Computed values

According to HSE06, interstitial-type O defect near the boundary of non-crystalline ZrO₂ on non-crystalline Al₂O₃ (2.7 Å into the amorphous Al2O3 from interface 1, bonded to 1 Al + 1 O at charge +2, bonded to 2 Al + 1 Zr at charge -2) (remark: one site in one model; a metastable level; this method missed its lab check) has a transition level above valence band of amorphous ZrO2 (+2/+1) of 1.57 eV, a transition level below conduction band of amorphous ZrO2 (+2/+1) of 3.50 eV, a transition level above valence band of amorphous Al2O3 (+2/+1) of 1.52 eV, a transition level below conduction band of amorphous Al2O3 (+2/+1) of 3.91 eV, a transition level above valence band of amorphous ZrO2 (+1/0) of 1.14 eV and a transition level below conduction band of amorphous ZrO2 (+1/0) of 3.92 eV.